Simulation summary

otherwise H-terminated C(110) diamond surface, reaction CH3* → CH2* + H* (decomposition of an adsorbed fragment; the group's H moves to a surface C atom that is bonded to its site) at two bonded surface atoms (C-CH3 and bare C), computational cell spanning 1.07 nm^2
functional: rev-vdW-DF2//r²SCAN+rVV10
remark: not checked against measurements
reaction energy ΔE: 0.00 eV

GaN(0001) with OH on 75% and H$_2$O on 25% of the top-layer Ga atoms, reaction O-H* + InMe3 → O-InMe2* + CH4 (first ligand exchange), 1.05 nm² simulation cell
functional: ωB97M-V//r²SCAN+rVV10
remark: not checked against measurements; the polar slab has an unscreened field
reaction energy ΔE, separated reactants → separated products, at the most favorable site found: -2.24 eV

SiClCH3* → CH3* + SiCl* on the Si/Ti-terminated C54-TiSi2(131) surface, indexed with a < b < c
functional: rev-vdW-DF2
remark: not checked against measurements
energy change of the surface reaction, each species adsorbed on its own: 0.14 eV

the reaction CH2CHCHCH* → CH2CHCCH* + H* on Rh(100)
functional: rev-vdW-DF2
remark: not checked against measurements
energy change of the surface reaction, each species adsorbed on its own: -0.34 eV

reaction Ni(CH3N(CH3)CH2C(CH3)O)(dmap)* → Ni(dmap)* + CH3N(CH3)CH2C(CH3)O* on Al-terminated Ni2Al3(10-11), dmap: 1-dimethylamino-2-propoxide
functional: RPBE//rev-vdW-DF2
remark: this method puts whole depositions too far uphill; a bond is so stretched that an adsorbate may be little more than its pieces
energy change of the surface reaction, each species adsorbed on its own: -1.60 eV

the reaction Al(CH3)3* → Al(CH3)2* + CH3* on Al-terminated RuAl(100) precovered with 1.9 PF3 per nm², 1.07 nm² cell
functional: r²SCAN+rVV10//rev-vdW-DF2
remark: this method puts whole depositions too far uphill; an adsorbed state may be short-lived
energy change of the surface reaction, each species adsorbed on its own: 0.51 eV

surface reaction CH$_3$CH$_2$OH(ads) + Cl(ads) → CH$_3$CH$_2$O(ads) + HCl(ads) on Ir(111) bearing 7.8 preadsorbed Cl per nm², periodic surface cell of 1.03 square nanometres
functional: r²SCAN+rVV10//rev-vdW-DF2
remark: not checked against measurements; the layer rearranges into a higher form than its reference, and a lower one may exist; the search may have missed a lower arrangement of the layer
energy change of the surface reaction, each species adsorbed on its own: 1.16 eV

Ta$_3$N$_5$ glass, reaction Ta-N + HBr → Ta-Br + H-N of one molecule with one Ta-N bond, scission of a representative 2.18 Å bond, with 6 N around the attacked tantalum and 3 Ta around the leaving nitrogen, whose other bonds lie 92° and 95° from it
functional: r²SCAN on r²SCAN+rVV10 geometries
remark: the same calculation in r2SCAN+rVV10 missed its lab check on reaction energies; a learned potential made the glass; other bonds change too; the search is unsure in glasses with a metal; the molecule falls apart with no barrier; the attacked bond doesn't fully break; the energy may include a settling of the glass
energy of the product minus that of the free molecule plus the empty glass: 2.61 eV

reaction Si3H8* → SiH3SiH2* + SiH3* on Ni-terminated δ-Ni2Si(100) (axes b < a < c) precovered with 5.7 Cl per nm², periodic surface cell of 1.05 square nanometres
functional: r²SCAN+rVV10//rev-vdW-DF2
remark: not checked against measurements; an adsorbed state may be short-lived; it may split as it lands; the layer rearranges into a higher form than its reference, and a lower one may exist; an adsorbate has partly split
energy change of the surface reaction, each species adsorbed on its own: -1.94 eV

α-cristobalite SiO2(101) with 4.9 single silanols per nm², reaction O-InMe(dmp)* + O3 → O-In(dmp)(OOOMe)* (oxidant's insertion; following O-H* + InMe2(dmp) → O-InMe(dmp)* + CH4; the grafted In is bonded to one O of the surface; dmp = 3-dimethylaminopropyl), 1.63 nm² cell
functional: rev-vdW-DF2//r²SCAN+rVV10
remark: not checked against measurements
reaction energy relative to the separated reactants: -2.73 eV

surface reaction N(CH$_3$)$_3$* → CH$_3$N(CH$_2$)CH$_3$* + H* on aluminum-terminated D023-ZrAl$_3$(110)
functional: rev-vdW-DF2
remark: not checked against measurements
energy change of the surface reaction, each species adsorbed on its own: -0.19 eV

elementary step Al(N(CH$_3$)$_2$)2* + Ti(CH$_3$)Cl$_3$* → Al(N(CH$_3$)$_2$)2Cl* + Ti(CH$_3$)Cl$_2$* over Al$_3$Ti(110) with Al termination
functional: rev-vdW-DF2
remark: this method puts whole depositions too far uphill
energy change of the surface reaction, each species adsorbed on its own: 0.07 eV

amorphous organosilica (SiCOH) with a quarter of its siloxane linkages replaced by Si-CH$_2$-Si (represented by Si$_{32}$C$_{16}$O$_{48}$H$_{32}$), reaction Si-C + CH3OH → Si-OCH3 + H-C of one molecule with one Si-C bond, for one 1.84 Å Si–C bond selected for low product energy, attacked Si coordinated by 3 O and 1 C, leaving C by 2 H and 2 Si, at 106°, 111° and 117° to the breaking bond
functional: rev-vdW-DF2 on r²SCAN+rVV10 geometries
remark: the same calculation in r2SCAN+rVV10 missed its lab check on reaction energies; the glass is a bond-switching model
energy of the product minus that of the free molecule plus the empty glass: -1.20 eV

HI dissociation (HI* → H* + I*) on Al/Ni-terminated NiAl(110) carrying 7.5 preadsorbed I per square nanometre, periodic surface cell of 0.94 square nanometres
functional: RPBE//rev-vdW-DF2
remark: not checked against measurements; the layer rearranges into a higher form than its reference, and a lower one may exist
energy change of the surface reaction, each species adsorbed on its own: 0.34 eV

the reaction C2H2* → 2 CH* on Al-terminated θ-CuAl2(001) precovered with 5.5 N per nm², 1.46 nm² cell
functional: rev-vdW-DF2
remark: not checked against measurements; the surface itself rearranges; the layer rearranges into a higher form than its reference, and a lower one may exist; an adsorbed state may be short-lived
energy change of the surface reaction, each species adsorbed on its own: -1.21 eV

Si$_{0.5}$Ge$_{0.5}$(100)-2×1 capped with one Cl per dimer atom, etch step Cl(g) → Cl (on its neighbour Si), with none of the surface's bonds parted (the first reaction of Cl• near the Si-Si back bond of (*Ge)(*GeCl)(*Si)SiCl), in-plane supercell area: 1.22 nm2
functional: HSE06-D3(BJ)//r²SCAN+rVV10
remark: not checked against measurements; its electronic state is in doubt; one random arrangement of the alloy; without the halogen atom's spin-orbit coupling
reaction energy from the separated reactants to the product: -1.20 eV

dissociation of adsorbed SiBrCH3 into SiCH3* and Br* on Si-terminated Mo5Si3(110)
functional: r²SCAN+rVV10//rev-vdW-DF2
remark: not checked against measurements
energy change of the surface reaction, each species adsorbed on its own: -0.57 eV

hydrogen loss from adsorbed CH$_3$CH(CH$_3$)NCH (CH$_3$CH(CH$_3$)NCH* → CH$_3$C(CH$_3$)NCH* + H*) on the Ni/Si-terminated NiSi(010) slab with bulk axes b < a < c
functional: rev-vdW-DF2
remark: not checked against measurements
energy change of the surface reaction, each species adsorbed on its own: 0.08 eV

β-Si$_3$N$_4$(10$\bar{1}$0) slab capped with 4.5 NH$_2$/nm² and 4.5 NH/nm², etch step (*N)2SiF2 + HF(g) + HF(g) → (*N)SiF3 + *NH + HF(g) (HF breaking the Si-N back bond, with a second HF as the proton's relay; once the site has reacted with 1 HF), lateral cell size: 1.32 nm²
functional: r²SCAN+rVV10
remark: not checked against measurements
energy of reaction for infinitely separated reactants and products: -1.12 eV
reaction energy from separated reactants to adsorbed products: -1.68 eV
desorption energy of the gas-phase product: 0.56 eV

hydroxylated α-Al2O3(0001), with 15.3 bridging OH per nm², reaction O-H* + (O)2ZrCl2* → (O)3ZrCl* + HCl (later ligand exchange; following O-H* + ZrCl4 → O-ZrCl3* + HCl and then O-H* + O-ZrCl3* → (O)2ZrCl2* + HCl; the grafted Zr is bonded to two O and one OH of the surface), 1.37 nm² cell
functional: ωB97M-V//r²SCAN+rVV10
remark: not checked against measurements; other bonds change too
ΔE$_{rxn}$ (separated products): 1.59 eV

reaction Hacac* → acac* + H* on Al/Cu-terminated η2-CuAl(001) (axes b < c < a), Hacac: acetylacetone (enol), acac: acetylacetonate
functional: rev-vdW-DF2
remark: not checked against measurements
energy change of the surface reaction, each species adsorbed on its own: -0.18 eV

clean (110) facet of rutile-structured TiO$_2$, etch step *Ti + *OH + HF(g) → *Ti-F + H2O(g) (HF turning OH into H2O; once the site has reacted with 1 HF), in-plane supercell area: 1.15 nm2
functional: HSE06-D3(BJ)//r²SCAN+rVV10
remark: not checked against measurements; sensitive to the slab's thickness
reaction energy at infinite separation of both reactants and products: 0.59 eV
ΔE$_{rxn}$ (separated reactants → separated products, most favourable site found): -0.24 eV
reaction energy from the separated reactants to the adsorbed products, before desorption: -1.06 eV

bare bixbyite In2O3(111), ligand transfer O* + TaF5 → O-TaF4* + F*, which hands F to a top In atom (originally bonded to 5 O), 1.78 nm² cell
functional: RPBE//r²SCAN+rVV10
remark: not checked against measurements; the ligand ends on another atom
reaction energy from the separated reactants to the product: -0.35 eV

CH$_3$CH$_2$I* → CH$_2$CH$_2$I* + H* on Mo(110) precovered with 2.9 (CH$_3$)$_3$CN/nm², periodic surface cell of 1.75 square nanometres
functional: RPBE//rev-vdW-DF2
remark: not checked against measurements; an adsorbed state may be short-lived
energy change of the surface reaction, each species adsorbed on its own: 0.01 eV